DFT results

Task: estimate the rev-vdW-DF2 result for the reaction Ru(dmbd)(CO)3* → Ru(CH3C(CH)C(CH2)CH3)(CO)3* + H* on Ru(10-11) (dmbd: 2,3-dimethylbutadiene) (remark: this method missed its lab check; it probably has a faster way to split).
Answer: forward activation barrier from the adsorbed reactant 0.30 eV and ETS − E(gas-phase reactant) -4.13 eV

Task: estimate the r²SCAN+rVV10//rev-vdW-DF2 result for the reaction Mo((CH3)3CN)2(N(CH3)2)2* → Mo((CH3)3CN)2(CH3NCH2)(N(CH3)2)* + H* on Mo(110) precovered with 11.4 Si per nm² (simulation cell of 1.75 nm² in the surface plane) (remark: the same calculation in rev-vdW-DF2 missed its lab check on clean surfaces' barriers; the surface itself rearranges; the barrier may be too high, as the path starts above the reactants' lowest state).
Answer: forward activation barrier from the adsorbed reactant 1.26 eV

Task: estimate the RPBE//rev-vdW-DF2 result for the splitting of an adsorbed C₂H₄ molecule into 2 CH₂ adspecies on Rh(211).
Answer: forward activation barrier from the adsorbed reactant 1.11 eV and ETS − E(gas-phase reactant) 0.18 eV